{"formula": "amorphous Si₃N₄ with 4.3 NH₂ and 4.3 NH per 100 Å² of surface", "case": "reaction N-H* + Ru(acac)2(CO)2 → N-Ru(acac)(CO)2* + Hacac (Ru(acac)2(CO)2 = bis(acetylacetonato)dicarbonylruthenium), A = 2.33 nm² per cell", "xc": "r2SCAN+rVV10", "remark": "not checked against measurements; its edge-sharing tetrahedra may be unusually reactive; one patch of a glass that a learned potential made; the slab has a lower form", "reaction energy with the products still adsorbed, referenced to the separated reactants [eV]": 0.01, "overall reaction energy, separated reactants to separated products [eV]": 1.17, "product desorption energy [eV]": 1.16}
{"formula": "clean W(110)", "case": "reaction [C6H5N]H* + Hf(OiPr)4 → [C6H5N]Hf(OiPr)3* + iPrOH (Hf(OiPr)4 = tetraisopropoxohafnium) at a full inhibitor layer of aniline (bound by aniline → C6H6N* + ½ H2; 2.7 per nm²), A = 1.48 nm² per cell", "xc": "r2SCAN+rVV10", "remark": "not checked against measurements", "reaction energy with the products still adsorbed, referenced to the separated reactants [eV]": -1.13}
{"formula": "Ru(0001) with O adatoms occupying 25% of the hcp hollow sites in a (2×2) array", "case": "reaction HfCl4 → HfCl3* + Cl* at a full inhibitor layer of butanethiol (bound by BuSH → C4H9S* + ½ H2; 5.7 per nm²), A = 1.76 nm² per cell", "xc": "r2SCAN+rVV10", "remark": "not checked against measurements; the inhibitors move aside, over an unknown barrier", "reaction energy with the products still adsorbed, referenced to the separated reactants [eV]": 1.02}
{"formula": "m-HfO₂(1̄11) with surface hydroxyls present as bridging OH (2.3 nm⁻²) and terminal OH (2.3 nm⁻²)", "case": "reaction O-H* + HfCl4 → O-HfCl3* + HCl at a full inhibitor layer of (dimethylamino)trimethylsilane (bound by SiMe3(NMe2) + H* → SiC3H9* + C2H7N; 3.1 per nm²), less one molecule per cell,, A = 1.31 nm² per cell", "xc": "HSE06-D3(BJ)//r2SCAN+rVV10", "remark": "not checked against measurements; the reference layer relaxed to a lower form", "overall reaction energy, separated reactants to separated products [eV]": -1.78}
{"formula": "bare TiN(100) slab", "case": "reaction [C3H3N2]* + Ru(EtCp)2 → EtCp* + [C3H3N2]Ru(EtCp)* (Ru(EtCp)2 = bis(ethylcyclopentadienyl)ruthenium) at a full inhibitor layer of imidazole (bound by imidazole → C3H3N2* + ½ H2; 3.9 per nm²), less one molecule per cell,, A = 1.78 nm² per cell", "xc": "r2SCAN+rVV10", "remark": "not checked against measurements", "reaction energy with the products still adsorbed, referenced to the separated reactants [eV]": -0.11}
{"formula": "clean Cu(111)", "case": "reaction Ru(PhEt)(Et-chd) → Ru(Et-chd)* + PhEt* (Ru(PhEt)(Et-chd) = (1-ethyl-1,4-cyclohexadiene)(ethylbenzene)ruthenium), A = 1.48 nm² per cell", "xc": "rev-vdW-DF2//r2SCAN+rVV10", "remark": "not checked against measurements", "reaction energy with the products still adsorbed, referenced to the separated reactants [eV]": -1.15}
{"formula": "bare Mo(110)", "case": "reaction Si(NCO)4 → Si(NCO)3* + NCO* at a full inhibitor layer of (dimethylamino)trimethylsilane (bound by SiMe3(NMe2) → SiC5H14N* + ½ H2; 2.0 per nm²), less one molecule per cell,, 1.54 nm² cell", "xc": "optB88-vdW//r2SCAN+rVV10", "remark": "not checked against measurements", "reaction energy with the products still adsorbed, referenced to the separated reactants [eV]": -4.34}
{"formula": "OH-terminated amorphous SiO₂ (4.1 OH nm⁻²)", "case": "reaction O-H* + RuO4 → O-RuO3(OH)* at a full inhibitor layer of (dimethylamino)dimethyl(octyl)silane (bound by SiMe2(nOct)(NMe2) + H* → SiC10H23* + C2H7N; 2.8 per nm²), A = 1.45 nm² per cell", "xc": "HSE06-D3(BJ)//r2SCAN+rVV10", "remark": "not checked against measurements; its electronic state is in doubt; one patch of a glass that a learned potential made; the slab has a lower form", "reaction energy with the products still adsorbed, referenced to the separated reactants [eV]": 1.44}
{"formula": "amorphous WO₃ with 4.1 OH/nm² (model of the native oxide on W)", "case": "reaction [C2H5O]* + MoCl5 → Cl* + [C2H5O]MoCl4 at a full inhibitor layer of ethanol (bound by EtOH + OH* → C2H5O* + H2O; 3.4 per nm²), A = 1.46 nm² per cell", "xc": "rev-vdW-DF2//r2SCAN+rVV10", "remark": "not checked against measurements; one patch of a glass that a learned potential made", "overall reaction energy, separated reactants to separated products [eV]": 0.05}
{"formula": "native oxide of molybdenum, modeled as amorphous MoO₃ with 4.1 OH per nm²", "case": "reaction O-H* + HfCl4 → O-HfCl3* + HCl at a full inhibitor layer of ethanol (bound by EtOH + OH* → C2H5O* + H2O; 3.4 per nm²), less one molecule per cell,, A = 1.46 nm² per cell", "xc": "HSE06-D3(BJ)//r2SCAN+rVV10", "remark": "not checked against measurements; one patch of a glass that a learned potential made", "overall reaction energy, separated reactants to separated products [eV]": 0.01}